Computed values

## reaction Mo(N(CH3)2)* + H* → Mo* + HN(CH3)2* on Mo(110)
r²SCAN+rVV10//rev-vdW-DF2 results
remark: this method puts whole depositions too far uphill
energy of reaction with all species adsorbed separately: 0.67 eV

## formation of adsorbed carbon and boron atoms from BC adsorbed on Ru(0001)
optB88-vdW//rev-vdW-DF2 results
remark: not checked against measurements
energy of reaction with all species adsorbed separately: -0.15 eV

## a-SiO$_2$ (4.1 OH/nm²), reaction O-[C3H9Si]* + TaCl5 → O-TaCl4* + [C3H9Si]Cl at a full inhibitor layer of (dimethylamino)trimethylsilane (bound by SiMe3(NMe2) + H* → SiC3H9* + C2H7N; 2.8 per nm²), 1.45 nm² supercell
rev-vdW-DF2//r²SCAN+rVV10 results
remark: not checked against measurements; one patch of a glass that a learned potential made; the slab has a lower form
reaction energy from the separated reactants to the adsorbed products: 0.07 eV
E(separated products) − E(separated reactants): -0.42 eV